First-principles data

- Cu2Al2Se3S [C2], V on Al's site: the study of a defect (r²SCAN, against HSE06's band edges) defect's formation energy in mid-gap, under the growth that favours it 0.65 eV
- PtS2 (platinum(IV) sulfide) [P-3m1], Li interstitial: the study of a defect (r²SCAN+rVV10, against HSE06's band edges) defect's formation energy in mid-gap, under the growth that favours it 0.54 eV, interstitial's formation energy in mid-gap, from its element -1.58 eV
- AlAsSeZn [R3m], Co dopant on an Al site: the study of a defect (r²SCAN, against HSE06's band edges) defect's formation energy in mid-gap, under the growth that favours it 1.24 eV
- As4Be2SiSn [I-4], Pd dopant on a Si site: the study of a defect (r²SCAN, against HSE06's band edges) defect's formation energy in mid-gap, under the growth that favours it 1.92 eV, defect's formation energy in mid-gap on its cheapest site, under the growth that favours it 1.92 eV
- ordered Cd0.125Zn0.875O [Cm], vacancy on the O sublattice: the study of a defect (r²SCAN, against HSE06's band edges) defect's formation energy in mid-gap, under the growth that favours it 0.52 eV
- MoSeS (molybdenum sulfoselenide) [P-3m1], Sb dopant on a Se site: the study of a defect (r²SCAN+rVV10, against HSE06's band edges) defect's formation energy in mid-gap, under the growth that favours it 0.49 eV
- Ga2O7Si2 [P21/c], vacancy on the O sublattice: the study of a defect (r²SCAN, against HSE06's band edges) defect's formation energy in mid-gap, under the growth that favours it 1.08 eV
- ordered ZnTe0.75Se0.25 [P-43m], Bi dopant on a Te site: the study of a defect (r²SCAN+rVV10, against HSE06's band edges, with one trapped carrier's self-interaction removed) defect's formation energy in mid-gap, under the growth that favours it 0.91 eV
- SiSe2 (silicon(IV) selenide) [Ibam], As dopant on a Se site: the study of a defect (r²SCAN+rVV10, against HSE06's band edges) defect's formation energy in mid-gap, under the growth that favours it 1.12 eV
- Ag3Hg2In3Te8 [P-4], H interstitial: the study of a defect (r²SCAN+rVV10, against HSE06's band edges) defect's formation energy in mid-gap, under the growth that favours it 1.47 eV
- zinc-blende InAs [F-43m], Ni on In's site: the study of a defect (r²SCAN+rVV10, against HSE06's band edges) defect's formation energy in mid-gap, under the growth that favours it 1.72 eV
- Cu2CdGeTe2S2 [C2], interstitial H: the study of a defect (r²SCAN, against HSE06's band edges) defect's formation energy in mid-gap, under the growth that favours it 1.57 eV
- orthorhombic Bi2Se3 [Pnma], Ge on Bi's site: the study of a defect (r²SCAN+rVV10, against HSE06's band edges) defect's formation energy in mid-gap, under the growth that favours it 0.55 eV, defect's formation energy in mid-gap on its cheapest site, under the growth that favours it 0.54 eV
- pyrite platinum dinitride, Ni dopant on a Pt site: the study of a defect (r²SCAN, against HSE06's band edges) defect's formation energy in mid-gap, under the growth that favours it 0.38 eV
- O12Ti3W2 [Pbcn], Ag interstitial: the study of a defect (r²SCAN, against HSE06's band edges) defect's formation energy in mid-gap, under the growth that favours it -0.35 eV, mid-gap cost of interstitial Ag from its element -0.35 eV
- Sb3AsTe6 [P21/m], interstitial H: the study of a defect (r²SCAN+rVV10, against HSE06's band edges) defect's formation energy in mid-gap, under the growth that favours it 1.17 eV
- MgZn3Se4 [I-42m], Na on Mg's site: the study of a defect (r²SCAN, against HSE06's band edges, with one trapped carrier's self-interaction removed) defect's formation energy in mid-gap, under the growth that favours it 0.45 eV
- As2CuIn3Se2 [P-4m2], Fe interstitial: the study of a defect (r²SCAN+rVV10, against HSE06's band edges) defect's formation energy in mid-gap, under the growth that favours it 1.59 eV, interstitial's formation energy in mid-gap, from its element 1.57 eV
- PtSi64 [R-3m], Ni interstitial: the study of a defect (r²SCAN, against HSE06's band edges) defect's formation energy in mid-gap, under the growth that favours it 1.29 eV, interstitial's formation energy in mid-gap, from its element 0.23 eV
- Mg2Sn2AsP3 [C2], Li on Mg's site: the study of a defect (r²SCAN+rVV10, against HSE06's band edges) defect's formation energy in mid-gap, under the growth that favours it 0.83 eV
- N2O3Zr3 [Cmcm], Zn interstitial: the study of a defect (r²SCAN, against HSE06's band edges) defect's formation energy in mid-gap, under the growth that favours it 1.11 eV, interstitial's formation energy in mid-gap, from its element 1.11 eV
- ZrTaN3 [Pnma], Al on Zr's site: the study of a defect (r²SCAN, against HSE06's band edges) defect's formation energy in mid-gap, under the growth that favours it 2.92 eV, defect's formation energy in mid-gap on its cheapest site, under the growth that favours it 2.92 eV
- wurtzite BeO [P63mc], interstitial Co: the study of a defect (r²SCAN, against HSE06's band edges) defect's formation energy in mid-gap, under the growth that favours it 8.76 eV, interstitial's formation energy in mid-gap, from its element 8.76 eV
- ZnIn2SnO6 [R3], Ni on In's site: the study of a defect (r²SCAN, against HSE06's band edges) defect's formation energy in mid-gap, under the growth that favours it 0.96 eV